First-principles data

* a-SiO2 (1.4 free OH nm⁻²), etch step (*O)SiF3 + H2O(g) → *OH + SiF3(OH)(g) (H2O breaking the last Si-O back bond; once the site has reacted with 2 HF), Si site with initial Si-F bond lengths of 1.56, 1.57 and 1.58 Å and Si-O of 1.59 Å, cleavage of the 1.59 Å bond, 1.45 nm² surface cell: transition-state theory on r²SCAN+rVV10 (remark: this method missed its lab check on barriers; a higher saddle may lie on the way; one patch of a glass that a learned potential made; one site of one small amorphous model; the surface is metastable, as it has a lower form) log10 of the rate of passage through the TS in s⁻¹ per free site from the gas-phase reactant at 1 Torr and 25 °C -5.0, log10 of the rate of passage through the TS in s⁻¹ per free site from the gas-phase reactant at 1 Torr and 250 °C -2.3, log10 of the rate of passage through the TS in s⁻¹ per free site from the gas-phase reactant at 1 Torr and 600 °C -0.8, decadic logarithm of the barrier-crossing rate constant in s⁻¹ from the adsorbed state at 25 °C -3.9, decadic logarithm of the barrier-crossing rate constant in s⁻¹ from the adsorbed state at 250 °C 2.7, decadic logarithm of the barrier-crossing rate constant in s⁻¹ from the adsorbed state at 600 °C 6.2